HfV8Mo3 (space group P3m1) | LDA | density of states within about 0.4 eV of the Fermi level 0.887 states/eV per atom
MgLa2Au3Ga4 (space group P-4m2) | HSE06 | density of states within about 0.4 eV of the Fermi level 0.412 states/eV per atom
Ti2Nb3N5 (space group C2/m), (001)-oriented surface, 9.7 Å film | r2SCAN+D3(BJ)-ATM | computed band gap 0.00 eV
ordered Ga0.8Al0.2Sb (space group Cm), neutral Vac_Sb center (site 4 of 5), 30-atom cell, from the pure elements | LDA (remark: doubtful: it includes the strain energy of another functional's geometry) | formation energy 3.12 eV
Cs2CaI4 (space group I4/mmm) | M06-2X | computed band gap 6.53 eV
ScPd6Ga2 (space group C2/m), (100) surface, 7.6 Å film | PBEsol | density of states within about 0.2 eV of the Fermi level 0.522 states/eV per atom
Hf2ZrC3 (space group I4/mmm), (110)-oriented surface, 9.3 Å film | optB88-vdW | work function 4.33 eV
TiPtAu, thin (001)-oriented layer, about 8 Å thick (on the ordered crystal's own axes) | LDA | density of states within about 0.2 eV of the Fermi level 0.946 states/eV per atom
Y2SnN (space group R-3m) | optPBE-vdW | density of states within about 0.4 eV of the Fermi level 0.324 states/eV per atom
ScOF (space group Pnma), P substituting for O, 1 in 16 | r2SCAN | net spin moment of the cell 1 μB | largest spin moment on one atom 0.491 μB
chalcopyrite CuGaSe2, (110)-oriented surface, 7.9 Å film | PBEsol | surface energy 0.43 J/m2
ordered LaIr2As0.5P1.5 (space group P-4m2), Sn_As center, 1 in 4 | PBEsol | density of states within about 0.4 eV of the Fermi level 0.483 states/eV per atom
K3Na3Cd3SnPb2S12 (space group C2) | HSE06 (remark: doubtful: it includes the strain energy of another functional's geometry) | energy of mixing from KNaCdSnS4 and KNaCdPbS4 in the I-4 structure 0.212 meV/atom
BaPtGa3 (space group I4mm), (100)-oriented surface, 13.4 Å film | PBEsol | density of states within about 0.2 eV of the Fermi level 0.598 states/eV per atom
BaIr2BAs (space group I4mm), (100)-oriented surface, 6.0 Å film | PBEsol (remark: doubtful) | density of states within about 0.2 eV of the Fermi level 0.480 states/eV per atom
CaLaPd2As2 (space group P-3m1) | HSE06 | density of states within about 0.4 eV of the Fermi level 0.246 states/eV per atom
MgCd2Hg2Se5 (space group I-4m2) | mTASK | computed smallest direct gap 1.194 eV
Ru6RhAl7 (space group P4/mmm), Ni_Ru center (site 3 of 3), 8.33% Ni | optPBE-vdW | density of states within about 0.4 eV of the Fermi level 0.636 states/eV per atom
ordered Mg0.125Cd0.75Zn0.125Se (space group I-4m2), neutral H_i center, 32-atom cell, from the pure elements | r2SCAN (remark: doubtful) | formation energy 1.83 eV
NaBTiO4 (space group I-4), (100)-oriented surface, 4.9 Å film | HISS | ionization potential 7.39 eV
La2Au (space group Pnma), (001) surface, 4.7 Å film | HSE06 | work function 2.51 eV
ordered In0.625Ga0.375Se0.625S0.375 (space group P3m1), Hg_Ga center (site 2 of 3), 11.1% Hg | r2SCAN+D3(BJ) | computed widest gap near the Fermi level 0.497 eV | computed gap between filled and empty levels 0.000 eV
Ba8La (space group I4/mmm), (100)-oriented surface, 12.6 Å film | HSE06 | computed band gap 0.00 eV
ordered In0.5Al0.5As0.25Sb0.75 (space group P3m1), (11-20)-oriented surface, 4.4 Å film | MACE-MPA-0 (machine-learned potential) | surface energy 0.38 J/m2